Calculated properties

When YMn2Ge2 (I4/mmm) is measured, the density is 6.63 g/cm³ (ThCr2Si2 type, powder, 293 K, from lattice constants, neutron diffraction). DFT (r2SCAN) predicts that tetragonal YMn2Ge2 (space group I4/mmm) has a density of 6.31 g/cm³, an energy above competing phases of -84 meV/atom and a cohesive energy of 4.26 eV/atom.
In the lab, LiErF4 (I41/a) shows a density of 5.83 g/cm³ (scheelite). DFT (r2SCAN) gives tetragonal LiErF4 (space group I4_1/a) a density of 5.99 g/cm³ and an energy above competing phases of -16 meV/atom.
r2SCAN+D4 predicts that 2H-tungsten sulfide selenide has a density of 8.40 g/cm³ and an energy above competing phases of 7 meV/atom.
In experiments on PtGeSe (Pca21), the density is 10.52 g/cm³ (orthorhombic, X-ray density). r2SCAN+rVV10 predicts that PtGeSe (space group Pca21) has a density of 10.45 g/cm³, an energy above competing phases of -201 meV/atom and a cohesive energy of 4.92 eV/atom.
r2SCAN+rVV10 predicts that HfZrCl8 (space group P2) has a density of 3.40 g/cm³, an energy above competing phases of 0 meV/atom and a cohesive energy of 4.48 eV/atom.
DFT (PBE) predicts that Cr3FeB2 (space group Fdd2) (no spin) has a density of 7.06 g/cm³, a cohesive energy of 5.33 eV/atom and a states at Fermi level of 0.87 per eV per atom.
DFT (r2SCAN) predicts that tetragonal KLaS4 (space group I-42d) has a density of 2.99 g/cm³, an energy above competing phases of 52 meV/atom and a cohesive energy of 4.20 eV/atom.
DFT (r2SCAN) predicts that orthorhombic FrLiMgI4 (space group I222) has a density of 3.83 g/cm³ and an energy above competing phases of 14 meV/atom.
DFT (PBE) gives hexagonal KSn2IrS6 (space group P6_3/mcm) (spin-restricted) a density of 3.87 g/cm³ and a cohesive energy of 3.97 eV/atom.
DFT (r2SCAN) predicts that tetragonal B2CS (space group P-4m2) has a density of 3.10 g/cm³ and a cohesive energy of 5.92 eV/atom.
DFT (r2SCAN) gives Er3Ni2Al2Si2 (space group Amm2) a density of 7.66 g/cm³ and a states at Fermi level of 0.319 per eV per atom.
PBE+U predicts that cubic CsTlMnCl6 (space group F-43m) has a density of 3.54 g/cm³ and a states at Fermi level of 0.02 per eV per atom.
DFT (PBE) predicts that ThRhBi (space group F-43m) has a density of 11.40 g/cm³ and a cohesive energy of 5.70 eV/atom.
DFT (r2SCAN) predicts that monoclinic MgTaIrPt (space group Cm) has a density of 15.00 g/cm³, an energy above competing phases of 208 meV/atom, a cohesive energy of 6.19 eV/atom and a states at Fermi level of 0.54 per eV per atom.
r2SCAN+D4 predicts that triclinic Cl4O3 (space group P-1) has a density of 2.12 g/cm³ and an energy above competing phases of 168 meV/atom.
r2SCAN+U gives Mn2SnO4 (space group Cmmm) a density of 5.40 g/cm³ and an energy above competing phases of 88 meV/atom.
DFT (r2SCAN) predicts that orthorhombic Mg2VO3 (space group Imm2) has a density of 4.30 g/cm³ and an energy above competing phases of 18 meV/atom.
DFT (r2SCAN) predicts that silicane (SiH) has a density of 1.39 g/cm³ and a cohesive energy of 3.47 eV/atom.
DFT (r2SCAN) gives tetragonal Sr2TaWO6 (space group I4/m) a density of 8.15 g/cm³, an energy above competing phases of 146 meV/atom and a cohesive energy of 6.53 eV/atom.
DFT (r2SCAN) gives monoclinic Lu4YAc3O12 (space group Pm) a density of 9.27 g/cm³, an energy above competing phases of 35 meV/atom and a cohesive energy of 7.06 eV/atom.
r2SCAN+rVV10 predicts that CsAlI4 (space group I41/amd) has a density of 3.53 g/cm³, an energy above competing phases of 71 meV/atom and a cohesive energy of 2.83 eV/atom.
DFT (r2SCAN) predicts that tetragonal CsBa2Nb3O10 (space group P4/mmm) has a density of 5.63 g/cm³, an energy above competing phases of -9 meV/atom and a cohesive energy of 6.33 eV/atom.
In the lab, CaF2 (Fm-3m) shows a density of 3.18 g/cm³ (natural) and a cohesive energy of 370.6 kcal/mol. DFT (PBE) predicts that hexagonal calcium difluoride (space group P-62m) has a density of 3.41 g/cm³, an energy above competing phases of 68 meV/atom and a cohesive energy of 5.26 eV/atom.
r2SCAN+rVV10 predicts that orthorhombic ordered RbI0.8Br0.2 (space group Amm2) has a density of 3.33 g/cm³, an energy above competing phases of 47 meV/atom and a cohesive energy of 2.86 eV/atom.